rev-vdW-DF2 run on single Cu adatom on Si(100)-(2×1):H (1 H per Si dimer atom) (remark: the same calculation in r2SCAN+rVV10 missed its lab check on barriers; the adatom is metastable, as it's lower once it enters or rearranges the surface; it may sink or react before it hops; it has partly or wholly broken a bond of the surface) finished: hopping diffusion barrier along the second easiest direction = 0.633 eV